First-principles data

AlBr$_{2}$I [#2], at 2 GPa / HSE06+D3(BJ) / softest optical mode frequency at q = 0 (negative if unstable) 44.99 cm⁻¹